Calculated properties

formula  symmetry  system  functional  remark  result
isolated system of one neutral helium atom and one neutral magnesium atom  -  state: lowest found, energy reference: free atoms  scalar-relativistic LDA  not checked against measurements  interatomic potential at 0.05 Å 5044.4 eV; interatomic potential at 0.07 Å 3249.9 eV; interatomic potential at 0.1 Å 1966.7 eV; interatomic potential at 0.125 Å 1395.8 eV; interatomic potential at 0.15 Å 1031.9 eV; interatomic potential at 0.2 Å 612.5 eV
gas-phase ligand-exchange reaction TiI₄ + SiCl₄ → TiClI₃ + SiCl₃I  -  -  CCSD(T)//ωB97X-D3(BJ)  not checked against measurements  ΔH_r(T = 298 K) 16.7 kJ/mol
the reaction C2H4* + O* → CH2CH* + OH* on Ni(111)  -  -  RPBE//rev-vdW-DF2  -  activation energy relative to the separately adsorbed reactants 1.29 eV
Heusler Ru₂NbAl  -  monocrystalline with (001) top facet, current flow in the plane of that facet and normal to [110], zero surface specularity  r2SCAN + a Boltzmann size-effect model  not checked against measurements; its bulk resistivity comes from a calculation that missed its lab check; it has a gap in HSE06, so may be no metal  ρ_film (5 nm, 295 K) 154 μΩ-cm; ρ_film (10 nm, 295 K) 109 μΩ-cm; ρ_film (20 nm, 295 K) 81.9 μΩ-cm
NH₂/NH-terminated amorphous Si₃N₄ (4.3 NH₂/nm², 4.3 NH/nm²)  -  MoCl5 adsorbed on a full inhibitor layer of HCOOH (bound by HCOOH + NH2* → CHO2* + NH3; 4.3 per nm²), 1.16 nm² of surface per supercell  r2SCAN+rVV10  not checked against measurements; one patch of a glass that a learned potential made; the slab has a lower form  E_ads of the molecule (negative = bound) -1.09 eV
pristine Co(0001)  -  Cl atom (bonded to Mo) of intact adsorbed MoCl5, areal coverage of 1.19 per square nanometer  r2SCAN on r2SCAN+rVV10 geometries  at best metastable, as a reacted form is lower  net Bader charge of the chlorine atom in the ground state -0.52 e
reaction CuH* + H* → Cu* + H2* on Al-terminated θ-CuAl2(001)  -  -  optB88-vdW//rev-vdW-DF2  this method puts whole depositions too far uphill; the surface itself rearranges  ΔE_r (each adsorbed species calculated separately) 0.39 eV
second transition state in the aqueous cleavage of the Si-H bond of Si(SiH3)(NH2)(OH)-H (a cluster model of silicon with nitrogen) by water  -  3 further explicit waters, in pure water, associative path; at this point: Si-H breaks and 2 H transfers  B3LYP-D4/C-PCM  -  interatomic distance r(Si-H) for the bond to the departing group 2.048 angstrom; imag. freq. (abs. value) 814 1/cm
a-In–Ga–Zn–O with cation ratio In:Ga:Zn = 1:1:2  -  O atom (bonded to 1 In, 1 Ga and 2 Zn; 2.50 Å from the defect) at an O vacancy holding two H (charge 0; as two H on metals; the missing O was bonded to 1 In and 3 Zn; nearest metals Zn at 1.8 Å, In at 2.1 Å, Zn at 2.1 Å, Zn at 2.6 Å and Zn at 3.5 Å)  r²SCAN  not checked against measurements; a learned potential made the glass; with the core hole its sign may differ  initial-state contribution to the O 1s binding energy shift from the average over O atoms in the defect-free film 0.33 eV; ΔE_B(O 1s, initial state) with respect to the same site in the defect-free cell 0.19 eV
Si  -  Cᵢ, ground-state structure at each charge state q  DD-r2SCAN  -  lowest principal elastic dipole moment at charge +1 and E_F = E_v (positive sign: defect expands the lattice) -3.6 eV; intermediate principal value of the elastic dipole tensor (positive = expansive) for charge state +1, Fermi level at the VBM 6.4 eV; largest principal value of the elastic dipole tensor in charge state +1 with the Fermi level at the VBM (positive for lattice expansion) 15.0 eV
HiPr-amd adsorbed on Co/Si-terminated CoSi(100)  -  HiPr-amd: N,N'-diisopropylacetamidine  detailed balance with unit sticking on r2SCAN+rVV10//rev-vdW-DF2  the same calculation in rev-vdW-DF2 missed its lab check on binding energies; the slab's lower magnetic state isn't used  desorption rate constant at 200 °C, log10(k/s⁻¹) -3.3; desorption rate constant at 300 °C, log10(k/s⁻¹) 0.9; desorption rate constant at 400 °C, log10(k/s⁻¹) 3.7
wurtzite-structure AlN containing 16.7 at.% calcium and 8.33 at.% tantalum relative to total cations  -  0 GPa, one Al₃₆Ca₈Ta₄N₄₈ quasirandom supercell, spatially uniform +P to −P switching through P6_3/mmc  PBEsol  not checked against measurements  ΔE_sw (switching barrier) 161.1 meV per formula unit; energy of the polarization-reversed state with respect to the starting state, for a fixed dopant arrangement 18.9 meV per formula unit; spontaneous polarisation along c, taken as half the switched charge 121.4 μC/cm2
Si-O scission by HF with HCl (aqueous, SiO₂ modeled as the cluster Si(OSiH₃)₂F-OSiH₃)  -  microsolvated by 3 additional H2O, c(preassociated etchant) = 1 mol/L, associative path  PBE0-D3(BJ)/SMD//B3LYP-D4  this method missed its lab check  Gibbs free energy barrier at 25 °C (largest rise from the reactants or any preceding minimum) 68.1 kJ/mol; log10 of the pseudo-first-order Eyring rate constant per bond in s⁻¹ at 25 °C and 1 mol/L preassociated etchant 0.9
monoclinic ZrO₂  P2₁/c  As_O, charge 0, spin 1/2, on the O site with 3 Zr at a mean 2.09 Å, about C1 symmetry, nucleus: O with 4 Zr at 2.10 to 2.35 Å, 2.88 Å from the atom with the most spin  HSE06  this charge is never the stable one  ¹⁷O HFC principal value A_ii (lowest in magnitude) -7.46 MHz; ¹⁷O principal hyperfine coupling constant (middle by magnitude) -7.56 MHz; ¹⁷O A-tensor eigenvalue of largest magnitude -13.9 MHz; core contribution to the ¹⁷O Fermi contact term 1.53 MHz
gaseous [VEt4]2  -  -  ωB97M(2)//PBE0-D3(BJ)  a ground state's spin is unsure; a species has a lower, rearranged form  energy of the triplet relative to the singlet 0.1 kJ/mol
Σ17 (223)[1-10] symmetric tilt grain boundary in rock-salt HfN  -  -  r²SCAN  a lower structure may exist  shortest hafnium-hafnium distance 2.95 angstrom; d_min(Hf-N) 2.05 angstrom; shortest nitrogen-nitrogen distance 2.65 angstrom
4H-SiC (P63mc) doped with nitrogen to 1.0×10²¹ cm⁻³ (2.08% of the silicon sites)  -  uncharged dopants in a regular array, each on a hexagonal site next to 4 carbon atoms, r2SCAN lattice as before doping, 3m symmetry at the dopant, SOC ignored  HSE06 on r2SCAN geometries  not checked against measurements; another form is close in energy, and other methods may prefer it; one dopant per cell can't show mixed charge states  free carriers per dopant in the host bands 0.00
monoclinic HfO₂  P2₁/c  Hᵢ, charge 0, spin 1/2, about C1 symmetry, nucleus: O with 4 Hf at 2.14 to 2.26 Å, 2.47 Å from the atom with the most spin  HSE06  this charge is never the stable one  ¹⁷O Fermi contact term -8.26 MHz; anisotropic ¹⁷O hyperfine coupling constant b (A∥ = a + 2b) -4.41 MHz; site spin magnetisation (Voronoi-cell integration) 0.024 electrons; PAW-sphere s spin population of the atom 0.001 electrons; p contribution to the site's PAW-sphere spin magnetisation 0.020 electrons
amorphous Si₂N₂O with NH₂, OH and NH surface densities of 1.7, 3.4 and 3.4 nm⁻², respectively  -  etch step (*NH)2(*O)Si(OH) + HF(g) → (*NH)(*O)SiF(OH) + *NH2 (HF breaking the Si-N back bond), site: Si, initial bonds: O 1.62 Å, O 1.66 Å, N 1.70 Å, N 1.73 Å, bond broken: 1.73 Å, cell area: 1.18 nm²  r2SCAN+rVV10  one patch of a glass that a learned potential made; one site of one small amorphous model; the surface is metastable, as it has a lower form  Si-F distance at the transition state (a bond that the reaction forms) 2.25 Å; N-H distance at the transition state (a bond that the reaction forms) 1.06 Å; fluorine–hydrogen separation in the transition state for the bond that breaks 1.57 angstrom; silicon–nitrogen separation in the transition state for the bond that breaks 1.85 angstrom; TS imaginary frequency (lower bound) 209 1/cm
bare Cu(111)  -  reaction MoCl5 → MoCl4* + Cl* at a full inhibitor layer of pyridine (bound by pyridine → C5H4N* + ½ H2; 4.7 per nm²), 1.48 nm² cell, gas at 10 Pa  transition-state theory on optB88-vdW//r2SCAN+rVV10  not checked against measurements; each molecule is taken to wait as the bound ion; from a constrained structure, not a true saddle; the adsorbed precursor is ionized, so this holds only at about one per cell; the inhibitors move aside, over an unknown barrier; the top may be a constrained point on the way into the layer; with estimated vibrations  Arrhenius activation energy of the reaction from the adsorbed state at 400 °C 1.52 eV; log k (base 10, k in s⁻¹) for the surface reaction from the adsorbed state at 400 °C 1.0; lg(r_f / s⁻¹) per site, reverse reaction excluded, T = 400 °C 1.0
TiF₄ on O-precovered Ru(0001) (quarter monolayer, hcp hollows, 2×2 periodicity)  -  molecularly adsorbed at 0.99 per nm²  vdW-DF2  a bond of the surface opens  shortest adsorbate–surface Ti–O distance 1.87 angstrom
HBr adsorbed on bare AlN(10-10)  -  coverage 1.08 per nm², reacted: split into Br (on Al) and H (on N), 1 Br-H bond opened  RPBE-D3//r2SCAN+rVV10  not checked against measurements; other products may be lower  E_ads for reactive adsorption from the gas phase (negative if exothermic) -3.31 eV
V_O with 2 added F near the a-SiO₂/a-InGaZnO₄ interface  -  3.1 Å into the a-InGaZnO₄ from interface 2  r²SCAN  one site in one model; a lower structure may be missing; not checked against measurements  E_b relative to 2 free F atoms (positive if bound), E_F at the VBM of a-InGaZnO₄ 6.84 eV; total detachment energy of 2 F to free atoms, Fermi level at midgap of amorphous InGaZnO₄ 8.35 eV
substitutional W at the Ni site 4.0 Å below the Ni/Si-terminated NiSi(111) surface  -  lattice constants ordered b < a < c  rev-vdW-DF2  this method missed its lab check on pure metals  W-for-Ni substitutional energy E_subst (reference states: pure solid W, pure ferromagnetic solid Ni) 1.91 eV
gaseous RuEt  -  name: ethylruthenium  ωB97M-V//ωB97X-D3(BJ)  a species has a lower, rearranged form  ground-state 2S + 1 value 4
a-In–Ga–Zn–O with cation ratio In:Ga:Zn = 2:1:1  -  Zn atom (bonded to 4 O at 1.89 to 2.08 Å), quenched structure 7, no defects  HSE06 on r2SCAN geometries  such values missed their lab check; a learned potential made the glass  C_Q(⁶⁷Zn) -27.4 MHz
YTe₃ (yttrium telluride)  Cmcm  r2SCAN cell and atomic positions, with b > c > a  PBEsol  without dispersion, so weakly bound layers or chains may lie too far apart  average Fermi velocity 14.1 ×10⁵ m/s
gaseous TeCl2⁺  -  doublet, cation of: tellurium dichloride  ωB97X-D3(BJ)  -  Hirshfeld charge on Te 0.81 e; Hirshfeld charge on each Cl atom 0.10 e; Hirshfeld spin population ρ_spin(Te) 0.74; Hirshfeld spin on each Cl 0.13
layered hexagonal (held flat) AlN with Ga on 8.33% of the cation sites  -  stress-free, one quasi-random Al44Ga4N48 cell  HSE06 on r2SCAN+rVV10 geometries  this method missed its lab check  calculated bandgap (counting any defect levels) 4.55 eV
gas-phase dissociation SiF3(dmp) → SiF3 + dmp  -  dmp: 3-dimethylaminopropyl  ωB97M-V//ωB97X-D3(BJ)  not checked against measurements  bond strength (BDE, 0 K) 4.50 eV
oxygen vacancy near the Al₂O₃/GaN(0001) interface  -  GaN(0001̄)/a-Al₂O₃, N face, interface 2, 2.9 Å into a-Al₂O₃, site coordinated by 3 Al  HSE06  one site in one model  net spin magnetic moment in charge state 0 0.00 μB; shortest Al-Al distance across the vacancy in charge state 0 2.54 angstrom
tetragonal-phase (P4mm) PbTiO₃(001) with SrO-terminated SrRuO₃(001) top and bottom contacts shorted together  -  17 cation planes thick, ending in TiO2, cubic perovskite SrRuO3 strained to fit the film, abrupt single-domain model, with Sn in place of all the outermost cations at its top interface, polarized away from the top interface  spin-polarized r2SCAN+rVV10 on geometries relaxed without spin  the same calculation in HSE06 missed its lab check; sensitive to spin; carriers spilled into the film in r2SCAN+rVV10, so barriers and fields reflect a pinned band edge, not the interface  electron barrier height for polarization directed away from the interface 1.08 eV; electron barrier height for polarization directed toward the interface -0.22 eV; Φ_p (P pointing away from the interface) 0.87 eV; hole barrier Φ_h at the interface with positive bound polarization charge 2.17 eV